Simulation summary

PtCuAl$_6$ in P4/mmm, #123, neutral Al-on-Pt antisite, supercell size: 32 atoms
functional: DFT (r2SCAN)
mean outward shift of the defect site's first shell of neighbours: 0.008 Å
largest shift of a host atom: 0.092 Å

Ge3Si2 in C2/c, neutral Ge vacancy (site 3 of 3), 50-atom cell
functional: DFT (r2SCAN)
mean outward shift of the defect site's first shell of neighbours: -0.253 Å
largest shift of a host atom: 0.345 Å

Ca$_4$Au$_3$Sb in I4/mmm, #139, neutral Sb-site vacancy, supercell size: 32 atoms
functional: DFT (r2SCAN)
mean outward shift of the defect site's first shell of neighbours: -0.019 Å
largest shift of a host atom: 0.284 Å

Y$_4$Ge$_7$ in P2$_1$, #4, neutral Ge-site vacancy (site 3 of 4), supercell size: 44 atoms
functional: DFT (r2SCAN)
remark: doubtful: the result may have an error that comes from the set-up or the analysis
mean outward shift of the defect site's first shell of neighbours: -0.217 Å

YScO2 in R-3m, neutral Sc vacancy, 28-atom cell
functional: DFT (r2SCAN)
mean outward shift of the defect site's first shell of neighbours: 0.213 Å
largest shift of a host atom: 0.213 Å

Eu$_2$Ag$_2$PAs in P-6m2, #187, neutral Ag-site vacancy (next to 3 P), supercell size: 24 atoms
functional: DFT (PBEsol)
mean outward shift of the defect site's first shell of neighbours: -0.017 Å
largest shift of a host atom: 0.104 Å

La$_6$Al$_2$O in Fm-3m, #225, neutral La-site vacancy, supercell size: 36 atoms
functional: DFT (r2SCAN)
mean outward shift of the defect site's first shell of neighbours: 0.075 Å
largest shift of a host atom: 0.352 Å

Mn$_2$IrCo$_3$Ga$_2$ in P-4m2, #115, neutral Co-on-Mn antisite, supercell size: 32 atoms
functional: DFT (r2SCAN)
mean outward shift of the defect site's first shell of neighbours: -0.013 Å
largest shift of a host atom: 0.055 Å

SnGe3 in C2, neutral Ge vacancy (site 3 of 5), 36-atom cell
functional: DFT (r2SCAN)
mean outward shift of the defect site's first shell of neighbours: -0.416 Å
largest shift of a host atom: 1.372 Å

MoSi$_2$O$_6$ in C2/c, #15, neutral Si-on-Mo antisite, supercell size: 36 atoms
functional: DFT (PBEsol)
mean outward shift of the defect site's first shell of neighbours: -0.202 Å
largest shift of a host atom: 0.348 Å

Ba$_3$ZnO$_4$ in R-3c, #167, neutral Ba-site vacancy, supercell size: 32 atoms
functional: DFT (r2SCAN)
mean outward shift of the defect site's first shell of neighbours: 0.230 Å
largest shift of a host atom: 0.315 Å

Hf$_4$ZrSTe$_9$, neutral Hf-site vacancy (site 2 of 4) in a sheet, supercell size: 30 atoms
functional: DFT (PBEsol)
remark: doubtful: the cell, or its vacuum, may be too small for this result
mean outward shift of the defect site's first shell of neighbours: 0.026 Å
largest shift of a host atom: 0.599 Å

ScInGa$_2$O$_6$ in Cm, #8, neutral Ga-site vacancy (4-fold site), supercell size: 30 atoms
functional: hybrid DFT (HSE06)
mean outward shift of the defect site's first shell of neighbours: 0.252 Å
largest shift of a host atom: 0.965 Å

Fe$_2$Ni$_9$Cu in P4/mmm, #123, neutral Cu-on-Fe antisite, supercell size: 48 atoms
functional: DFT (PBEsol)
mean outward shift of the defect site's first shell of neighbours: 0.013 Å
largest shift of a host atom: 0.016 Å

Nb$_7$Rh in R-3m, #166, neutral Rh-site vacancy, supercell size: 32 atoms
functional: DFT (r2SCAN)
mean outward shift of the defect site's first shell of neighbours: -0.016 Å
largest shift of a host atom: 0.131 Å

ZrTi$_2$SnS$_8$ in P2/m, #10, neutral S-site vacancy (site 3 of 4), supercell size: 24 atoms
functional: r2SCAN+D3(BJ)
mean outward shift of the defect site's first shell of neighbours: -0.061 Å
largest shift of a host atom: 0.309 Å